First-principles data

DFT (r2SCAN) gives a neutral Sb vacancy defect (site 2 of 4) in rhombohedral InGa5Sb6 (space group R3, no. 146) (24-atom cell, from the pure elements) a ΔE_f of 3.3 eV.
hybrid DFT (HSE06) predicts that monoclinic Bi2Si2O7 (space group C2/m, no. 12) has a calculated maximum gap around the Fermi energy of 3.486 eV and a calculated energy gap between occupied and unoccupied states of 3.486 eV.
DFT (r2SCAN) predicts that the monoclinic TiPd2Au4 (100) surface (space group C2/m, no. 12) (9.0 Å film) has a vacuum work function of 4.9 eV.
rVV10 predicts that Cl substituting for Se (site 2 of 2) in Se2S (space group P21) (1 in 24) has a net magnetic moment of the simulation cell (spin only) of 1 μ_B and a largest local magnetic moment (spin contribution) of 0.235 μ_B.
DFT (r2SCAN) predicts that Cd at the Zn position in monoclinic Ag2ZnF5 (space group Cc, no. 9) (1 in 4) (remark: doubtful: the average over energy may be far from the value at the Fermi level itself, and can even change the other way) has an electronic DOS in a window of about ±0.4 eV centered on the Fermi energy of 0.430 states/eV per atom.
N12 gives As at the S position (site 1 of 4) in trigonal HgZn5S4Se2 (space group P3m1, no. 156) (1 in 16) (remark: doubtful: the moment doesn't fit the electron count, so bands are partly filled on this k-mesh) a net magnetic moment of the simulation cell (spin only) of 0.538 μ_B and a largest local magnetic moment (spin contribution) of 0.092 μ_B.
hybrid DFT (HSE06) predicts that the (010) surface of InAl2P2As (space group Cm) (10.0 Å film) has a VBM depth below vacuum of 5.9 eV.
HISS+SOC predicts that the orthorhombic antimony oxysulfide (100) surface (space group Cmc21, no. 36) (7.7 Å film) (remark: doubtful: the cells may differ in a second way, such as a distortion that only some of them made, so their differences needn't come from the stated change) has a VBM depth below vacuum of 6.1 eV.
hybrid DFT (HSE06) gives the rhombohedral Ta5W2 (0001) surface (space group R-3m, no. 166) (19.5 Å film) a vacuum work function of 3.6 eV.
DFT-LDA predicts that a neutral native Cd interstitial in tetragonal CdIn2GeN4 (space group I-42m, no. 121) (32-atom cell, from the pure elements) (remark: doubtful: it includes the strain energy of another functional's geometry) has a ΔE_f of 5.3 eV.
DFT-LDA predicts that a neutral Ag vacancy defect (next to 4 Ag and 6 Al) in monoclinic YAg5Al7 (space group C2, no. 5) (26-atom cell) has an electronic DOS in a window of about ±0.4 eV centered on the Fermi energy of 0.278 states/eV per atom.
DFT (r2SCAN) gives neutral antisite Pd on the Rh sublattice in rhombohedral Sc4Rh2PdZn (space group R-3m, no. 166) (32-atom cell) a mean outward relaxation of the nearest neighbours around the defect of 0.026 Å and a maximum displacement of a host atom from its unrelaxed position of 0.032 Å.
HSE06+D3(BJ) gives neutral O at an interstitial site in monoclinic ordered MgBr0.5I1.5 (space group Pm, no. 6) (24-atom cell) a calculated maximum gap around the Fermi energy of 3.021 eV and a calculated energy gap between occupied and unoccupied states of 3.021 eV.
hybrid DFT (HSE06) gives perovskite cadmium metastannate a cell length a of 5.585 Å, a b-axis length of 7.902 Å and a c of 5.469 Å. Measurements on it find a = 7.8 Å (perovskite, monoclinic pseudocubic cell, 8 formula units, on the paper's own axes).
LMBJ gives Sn at the Si position in β-molybdenum disilicide (space group P6222, no. 180) (5.56% Sn) a calculated energy gap between occupied and unoccupied states of 0.019 eV.
DFT (r2SCAN) gives neutral O at an interstitial site in orthorhombic ordered InAs0.5Sb0.5 (space group Pmc21, no. 26) (32-atom cell) a maximum displacement of a host atom from its unrelaxed position of 0.754 Å.
DFT (r2SCAN) gives the monoclinic ordered In0.4Al0.6P (100) surface (space group C2, no. 5) (4.4 Å film) a surface energy σ of 1.4 J/m^2.
HISS predicts that a (100) surface slab of dititanium carbide (about 10 Å thick, with Cr for the outermost Ti) has a net magnetic moment μ of 0.5 Bohr magnetons per atom.
MACE-MPA-0 (machine-learned potential) gives orthorhombic CaPdO3 (space group Cmcm, no. 63) an average volume per atom of 12 Å³/atom.
DFT (r2SCAN) predicts that a (100) film of CrB (about 9 Å thick, with W for the outermost Cr) has an electronic DOS in a window of about ±0.2 eV centered on the Fermi energy of 0.507 states/eV per atom.
r2SCAN+SOC gives the (10-10) surface of Ti2NbRu6Al3 (space group P-3m1) (11.1 Å film) an electronic DOS in a window of about ±0.2 eV centered on the Fermi energy of 0.419 states/eV per atom.
HSE12 gives rhombohedral Mn2Bi3 (space group R-3c, no. 167) a net magnetic moment μ of 1.5 Bohr magnetons per atom.
DFT-LDA gives a neutral Rh-on-Ge antisite (3-fold site) in Ca3Pt2Rh2Ge4 (space group Immm) (33-atom cell) an electronic DOS in a window of about ±0.4 eV centered on the Fermi energy of 0.429 states/eV per atom.
PBEsol+DMFT gives trigonal HfCo3Al2 (space group P-3m1, no. 164) a highest long-lived on-site d-electron moment in the paramagnetic (PM) phase of 0.315 μ_B and a max. d-shell μ_inst of 1.400 μ_B.